Simulation summary

Q: What does r2SCAN meta-GGA give for orthorhombic intermetallic Mo₂CoNi [No. 47]?
A: The wavelength (dip in reflectance) is 490 nm and the reflectance (dip in reflectance) is 61 %.

Q: What does r2SCAN meta-GGA give for rhombohedral intermetallic Sc₄Rh₂PtIn [No. 166]?
A: The wavelength (dip in reflectance) is 480 nm and the reflectance (dip in reflectance) is 30 %.

Q: What does r2SCAN meta-GGA give for NdPdTl [P-62m]?
A: The wavelength (dip in reflectance) is 520 nm and the reflectance (dip in reflectance) is 47 %.

Q: What does r2SCAN meta-GGA give for hexagonal intermetallic Pt₂InBi [No. 187]?
A: The wavelength (dip in reflectance) is 450 nm and the reflectance (dip in reflectance) is 53 %.

Task: estimate the r2SCAN meta-GGA result for SrLa2Ru [R3m].
Answer: wavelength (dip in reflectance) 420 nm and reflectance (dip in reflectance) 49 %

Task: estimate the r2SCAN+rVV10 result for triclinic HSeF [No. 1].
Answer: wavelength (dip in reflectance) 480 nm and reflectance (dip in reflectance) 26 %

Task: estimate the r2SCAN meta-GGA result for tetragonal calcium manganese rhodium silicide CaMnRhSi₂ [No. 119].
Answer: wavelength (dip in reflectance) 390 nm and reflectance (dip in reflectance) 41 %

Task: estimate the r2SCAN meta-GGA result for tetragonal scandium magnesium antimonide ScMgSb [No. 129].
Answer: wavelength (dip in reflectance) 390 nm and reflectance (dip in reflectance) 38 %